formula; case; functional; remark; transition level above valence band of amorphous InGaZn4O7 (+5/+4) [eV]
N on O's site near the interface of amorphous Al2O3 on amorphous InGaZn4O7; 0.3 Å into the amorphous Al2O3 from interface 1; TASK; "one site in one model; one charge is only metastable; the glass itself may hold the carrier; includes a wider rearrangement of the stack; an unsure charge correction; the same calculation in HSE06 missed its lab check"; -0.04
O-site C near the a-HfO2/a-InGaZn4O7 interface; within non-crystalline InGaZn4O7, 3.7 Å from interface no. 1; TASK; "one site in one model; one charge is only metastable; includes a wider rearrangement of the stack; an unsure charge correction; the same calculation in HSE06 missed its lab check"; -2.64